First-principles data

Formula, Space group, Theory, Largest principal refractive index at 1310 nm
ScIrS3, Pnma, "r²SCAN with the gap of HSE06, with independent particles", 3.63
CuSiB6, Cmce, "r²SCAN with the gap of HSE06, with independent particles", 3.34